Compound & Symmetry & Case & Method & Wavenumber below which modes carry 50% of the heat in a polycrystal with 100 nm grains [cm-1] & Wavenumber below which modes carry 90% of the heat in a polycrystal with 100 nm grains [cm-1] \\
\hline
LaPN2 & C2/c & for T = 300 K & r²SCAN & 68 & 210 \\
neodymium manganese gallium sulfide Nd3MnGaS7 & P63 & for T = 300 K & r²SCAN & 41 & 108 \\
ZnSeO3 & Pnma & for T = 300 K & r²SCAN & 76 & 332 \\
rubidium platinum selenide Rb2PtSe2 & Immm & for T = 300 K & r2SCAN+rVV10 & 51 & 110 \\